compound	symmetry	functional	remark	result	experimental value
Al4NiRhMo2	No. 166	MACE-MPA-0 (machine-learned potential)	-	modulus of rigidity (Hill average) 52.76 GPa; modulus of elasticity (Hill average) 143.9 GPa; elastic constant C11 268.9 GPa; elastic constant C12 137.6 GPa; elastic constant C13 116.3 GPa; elastic constant C33 307.3 GPa	-
SnMoSi	No. 153	r2SCAN+D3(BJ)	-	modulus of rigidity (Hill average) 105.0 GPa; modulus of elasticity (Hill average) 262.4 GPa; elastic constant C11 293.3 GPa; elastic constant C12 98.60 GPa; elastic constant C13 109.5 GPa	-
MgI2 (magnesium iodide)	No. 137	r2SCAN+D3(BJ)	-	modulus of rigidity (Hill average) 5.74 GPa; modulus of elasticity (Hill average) 14.88 GPa; elastic constant C11 32.42 GPa; elastic constant C12 1.74 GPa; elastic constant C13 7.95 GPa	-
Fe3CoNi8	P2/m	MACE-MPA-0 (machine-learned potential)	-	modulus of rigidity (Hill average) 101.2 GPa; modulus of elasticity (Hill average) 260.8 GPa	-
Sn2Au3Cu3	No. 187	MACE-MPA-0 (machine-learned potential)	-	modulus of rigidity (Hill average) 9.56 GPa; modulus of elasticity (Hill average) 27.69 GPa; elastic constant C11 86.70 GPa; elastic constant C12 83.09 GPa; elastic constant C13 89.48 GPa; elastic constant C33 139.9 GPa	-
BP	P63/mmc	DFT-LDA	-	modulus of rigidity (Hill average) 48.66 GPa; modulus of elasticity (Hill average) 120.0 GPa; elastic constant C11 423.5 GPa; elastic constant C12 129.2 GPa; elastic constant C13 0.28 GPa; elastic constant C33 26.22 GPa	BP (F-43m): shear modulus = 136 GPa, Young's modulus = 324 GPa
GdMn2Sb2	P-3m1	MACE-MPA-0 (machine-learned potential)	-	modulus of rigidity (Hill average) 17.27 GPa; modulus of elasticity (Hill average) 46.21 GPa; elastic constant C11 69.58 GPa; elastic constant C12 28.10 GPa; elastic constant C13 36.41 GPa; elastic constant C33 94.87 GPa	-
TiSc5N6	No. 164	PET-OMat-S (machine-learned potential)	-	modulus of rigidity (Hill average) 157.8 GPa; modulus of elasticity (Hill average) 375.6 GPa; elastic constant C11 417.2 GPa; elastic constant C12 99.48 GPa; elastic constant C13 90.41 GPa; elastic constant C33 426.0 GPa	-
ordered In0.5Ga0.5Sb	No. 156	DFT (PBE)	doubtful	modulus of rigidity (Hill average) 19.60 GPa; modulus of elasticity (Hill average) 50.48 GPa; elastic constant C11 65.36 GPa; elastic constant C12 32.78 GPa; elastic constant C13 18.61 GPa; elastic constant C33 86.79 GPa	-
Zr3TiSiAl3	No. 6	PET-OMat-S (machine-learned potential)	-	modulus of rigidity (Hill average) 43.81 GPa; modulus of elasticity (Hill average) 115.8 GPa	-
Ga3PAsSb	P3m1	DFT (PBEsol)	-	modulus of rigidity (Hill average) 38.62 GPa; modulus of elasticity (Hill average) 96.79 GPa; elastic constant C11 120.8 GPa; elastic constant C12 40.42 GPa; elastic constant C13 32.16 GPa; elastic constant C33 137.5 GPa	-
Pd6GeSi2	No. 189	MACE-MPA-0 (machine-learned potential)	-	modulus of rigidity (Hill average) 42.68 GPa; modulus of elasticity (Hill average) 118.0 GPa; elastic constant C11 222.1 GPa; elastic constant C12 154.7 GPa; elastic constant C13 151.5 GPa; elastic constant C33 167.7 GPa	-